Computed values

r2SCAN+rVV10 gives MgBe4Te5 [P3m1, #156] a compression modulus of 54 GPa. r²SCAN predicts that MgTa2O6 [Pbcn, #60] has a mass density of 7.86 g/cc, an energy relative to the most stable decomposition products of -46 meV per atom and a cohesion energy of 6.96 eV atom⁻¹. r²SCAN gives Nb3W5 [Im-3m] a G of 103 GPa and a modulus of elasticity in tension of 273 GPa. r²SCAN predicts that BeTe [F-43m, #216] has an elongation of the Wulff shape of 1, a flatness of the equilibrium crystal shape of 1, a largest {hkl} Wulff area fraction of 100 %, a weighted surface energy γ̄ (Wulff shape) of 0.447 J m-2, a 5 nm particle formation energy of -0.381 eV atom⁻¹ and a Wulff crystal sphericity of 0.90. r²SCAN predicts that Ti3PN [Cmcm, #63] has a G of 123 GPa and a modulus of elasticity in tension of 307 GPa. GGA-PBEsol gives W5Si3-type Cr5Si3 an average vacancy-set energy of 1.54 eV. RPBE gives the (101) surface of InSn3Bi [P21/m, #11] a work function of 3.87 eV. r²SCAN gives the (100) surface of YNb31N32 [Pm-3m, #221] an E_surf of 1.07 J m-2. r2SCAN+U predicts that PbMg7Ge8O24 [R3, #146] (nonmagnetic calculation) has a calculated band gap of 2.80 eV. r²SCAN predicts that V4W3 [I4/mmm, #139] has a net magnetic moment μ of 0.00 μB per atom. r²SCAN gives Co12Pt17 [I-43m, #217] a mass density of 16.78 g/cc, an energy relative to the most stable decomposition products of 69 meV per atom, a cohesion energy of 5.36 eV atom⁻¹ and a Fermi-level density of states of 0.71 per eV per atom. r²SCAN predicts that the (10-11) surface of ZrMoN2 [P63/mmc] has a work function of 2.96 eV. HSE06 with spin-orbit coupling gives Ba3AlSb3 [Cmce, #64] a calculated band gap of 0.80 eV. r2SCAN+rVV10 gives Ce3SbAs2 [Immm, #71] a mass density of 6.46 g/cc, an energy relative to the most stable decomposition products of 27 meV per atom, a cohesion energy of 5.23 eV atom⁻¹ and a Fermi-level density of states of 0.75 per eV per atom. r²SCAN predicts that Y3GaO6 [Ia-3, #206] (nonmagnetic calculation) has an E_form of -3.31 eV atom⁻¹. r²SCAN predicts that Sc4TiN5 [Immm, #71] (remark: 100% if the elements aren't told apart) has a largest {hkl} Wulff area fraction of 67 %.